DFT results

## Zn2BaGe2 [Fmmm]
PBEsol results
remark: doubtful: it relaxed to a cell whose proportions differ from the given one's by over 8%
resistivity at 300 K: 39 μΩ cm

## IrMoGe [F-43m], using the TiIrGe cell parameters
PBEsol results
resistivity at 300 K: 30 μΩ cm

## ZrLu3 [Pm-3m]
r2SCAN results
remark: doubtful
resistivity at 300 K: 111 μΩ cm

## Zr4CN3 [P-3m1]
PBEsol results
resistivity at 300 K: 19 μΩ cm

## PtWTi2 [Fm-3m]
PBEsol results
resistivity at 300 K: 13 μΩ cm

## Os2CaAs2 [I4/mmm]
PBEsol results
resistivity at 300 K: 36 μΩ cm

## Cu4Zn2Ca [I4/mmm]
r2SCAN results
resistivity at 300 K: 12 μΩ cm

## SrAgPt2Sn [I-4m2]
r2SCAN results
resistivity at 300 K: 18 μΩ cm

## SnPt6Nb [P4/mmm]
r2SCAN results
resistivity at 300 K: 68 μΩ cm

## In2Pd3Zn [P4/mmm], on the lattice of Mg2Pd3Zn
r2SCAN results
resistivity at 300 K: 8 μΩ cm

## SnCu5 [F-43m]
r2SCAN results
resistivity at 300 K: 17 μΩ cm
observed: SnCu5 (phase not stated): resistivity = 27.5 μΩ cm (298 K)

## TiNb2C2 [R-3m]
r2SCAN results
resistivity at 300 K: 20 μΩ cm

## In2MgSc3 [P4/mmm]
PBEsol results
resistivity at 300 K: 34 μΩ cm

## ScYCTe [P6_3mc], using the YScCSe cell parameters
r2SCAN results
resistivity at 300 K: 39 μΩ cm

## VNbRh6 [P4/mmm]
PBEsol results
resistivity at 300 K: 10 μΩ cm

## MgZr2 [I4/mmm], using the Zr2Cd cell parameters
r2SCAN results
resistivity at 300 K: 53 μΩ cm